Computed values

Ba2Hf2O7Sr (space group I4/mmm), neutral Hf vacancy defect, supercell size: 24 atoms by r2SCAN+D3(BJ)-ATM → net spin moment of the cell 4 μB, largest spin moment on one atom 0.880 μB
PtS2, Fe substituting for Pt in a sheet, 25% Fe by DFT-HSE06 → net spin moment of the cell 2 μB, largest spin moment on one atom 2.495 μB
rock-salt BaO (space group Fm-3m), Hf substituting for Ba, 1 in 16 by DFT-HSE06 (remark: doubtful) → net spin moment of the cell 0.248 μB, largest spin moment on one atom 0.005 μB
Mg2SnZnO4 (space group Pmm2), Cu substituting for Zn, 1 in 4 by r2SCAN+D3(BJ)-ATM → net spin moment of the cell 1 μB, largest spin moment on one atom 0.516 μB
CdNa2S4Sn (space group I-4), Na-site Sr (site 2 of 2), site fraction 1/8 by DFT-PBEsol (remark: doubtful) → net spin moment of the cell 0.430 μB, largest spin moment on one atom 0.034 μB
AcSCl (space group F-43m), Se substituting for Cl, 1 in 16 by DFT-r2SCAN → net spin moment of the cell 1 μB, largest spin moment on one atom 0.363 μB
Ba3O7Sn2 (space group P2/m), Ba-site K (8-fold site), site fraction 1/6 by HLE17 → net spin moment of the cell 1 μB, largest spin moment on one atom 0.289 μB
InNiO3 (space group R3c), Ni-site Sn, site fraction 1/8 by DFT-PBEsol (remark: doubtful) → net spin moment of the cell 7.999 μB
Al2InN4Y (space group P3m1), neutral In interstitial, 32-atom supercell, +3% in-plane biaxial strain, (0001)-oriented in the ordered crystal's frame by r2SCANh (remark: doubtful) → net spin moment of the cell 0.500 μB, largest spin moment on one atom 0.090 μB
cubic perovskite strontium metasilicate, Si-site Nb, 12.5% Nb doping by OFR2 → net spin moment of the cell 0.999 μB, largest spin moment on one atom 0.735 μB
CaGeO8P2 (space group C2/c), neutral P interstitial, supercell size: 48 atoms by DFT-PBEsol → net spin moment of the cell 1 μB, largest spin moment on one atom 0.242 μB
Cs2Sr2PAs (space group P4mm), neutral Sr vacancy, 24-atom cell by PBEsol+SOC → net spin moment of the cell 1.952 μB, largest spin moment on one atom 0.160 μB, largest orbital moment on one atom, in size 0.020 μB
Mg6CdZnO8 (space group C2/m), N substituting for O (site 3 of 4), 12.5% N by r2SCAN+rVV10 → net spin moment of the cell 1 μB, largest spin moment on one atom 0.694 μB
Cl4F2SnTl2 (space group C2/m), Tl-site Hg, site fraction 1/8 by rVV10 → net spin moment of the cell 1 μB, largest spin moment on one atom 0.502 μB
CaLa2O6Ru (space group P21/c), neutral antisite Ca on the Ru sublattice, supercell size: 40 atoms by r2SCAN+D3(BJ) → net spin moment of the cell 8 μB, largest spin moment on one atom 1.698 μB
C2CsO2 (space group C2/m), neutral Cs interstitial, supercell size: 40 atoms by DFT-r2SCAN → net spin moment of the cell 1 μB, largest spin moment on one atom 0.061 μB
zirconium germanate (ZrGeO4) (space group I41/amd), O-site H, site fraction 1/24 by DFT-PBEsol (remark: doubtful) → net spin moment of the cell 0.407 μB, largest spin moment on one atom 0.047 μB
double perovskite GeLa2MgO6, Ge-site Cu, site fraction 1/4 by DFT-PBEsol → net spin moment of the cell 1 μB, largest spin moment on one atom 0.460 μB
chalcopyrite copper indium sulfide, In-site W, site fraction 1/10 by DFT-PBEsol → net spin moment of the cell 1.074 μB, largest spin moment on one atom 0.508 μB
GaInSe3 (space group C2/m), Ga-site Hg, site fraction 1/6 by TPSSh (remark: doubtful) → net spin moment of the cell 0.500 μB, largest spin moment on one atom 0.079 μB
MgS3Zn2 (space group Cmc21), neutral Zn vacancy defect, supercell size: 48 atoms by DFT-PBEsol (remark: doubtful: the moment doesn't fit the electron count, so bands are partly filled on this k-mesh) → net spin moment of the cell 0.743 μB, largest spin moment on one atom 0.131 μB
pseudolyonsite (copper(II) orthovanadate), vanadium-site Ru, site fraction 1/4 by SOGGA11 (remark: not the ground state; doubtful: the moment doesn't fit the electron count, so bands are partly filled on this k-mesh) → net spin moment of the cell 2.576 μB, largest spin moment on one atom 0.516 μB
ClSbTe (space group P3m1), neutral Cl vacancy defect, supercell size: 27 atoms by TM (remark: doubtful: the moment doesn't fit the electron count, so bands are partly filled on this k-mesh) → net spin moment of the cell 0.549 μB, largest spin moment on one atom 0.053 μB
Ca4N2BrI (space group R-3m), Te substituting for Br, 1 in 4 by DFT-PBEsol (remark: doubtful: the moment doesn't fit the electron count, so bands are partly filled on this k-mesh) → net spin moment of the cell 0.555 μB, largest spin moment on one atom 0.131 μB